{"formula": "B8 aluminium phosphide", "case": "under an applied pressure of 8 GPa", "xc": "OFR2", "density of states within about 0.2 eV of the Fermi energy [states/eV per atom]": 0.138}
{"formula": "Hg6Se4TeS", "sg": "Cm, #8", "xc": "DFT (LDA)", "remark": "doubtful: it includes the strain energy of another functional's geometry", "ΔH_f [eV/atom]": -0.18}
{"formula": "CaCu2Sn2", "sg": "C2/m, #12", "xc": "DFT (LDA)", "bulk modulus K [GPa]": 75}
{"formula": "MoAlSi", "sg": "P3212, #153", "xc": "DFT (LDA)", "density of states within about 0.2 eV of the Fermi energy [states/eV per atom]": 0.539}
{"formula": "InGaAlAs3", "sg": "Pmm2, #25", "xc": "r²SCAN+D4", "remark": "doubtful: it includes the strain energy of another functional's geometry", "ΔH_f [eV/atom]": -0.46}
{"formula": "Ti4AuAg", "sg": "P4/mmm, #123", "xc": "MACE-MPA-0 (machine-learned potential)", "bulk modulus K [GPa]": 128}
{"formula": "ScCuSnS3", "sg": "Ama2", "xc": "PET-OMat-S (machine-learned potential)", "Hill shear modulus [GPa]": 17.84, "isotropic Young's modulus in the Voigt–Reuss–Hill (VRH) scheme [GPa]": 46.91, "ν (Hill average)": 0.315, "longitudinal sound velocity v_l (polycrystalline) [km/s]": 3.850, "polycrystalline shear wave velocity [km/s]": 2.003, "θ_D from elastic constants [K]": 245.3}
{"formula": "In4GeSb2Se", "sg": "I-42m, #121", "xc": "DFT-HSE06", "remark": "doubtful: the gap is so narrow that the bands may be inverted", "orientationally averaged effective hole mass (harmonic average) [m0]": 0.046}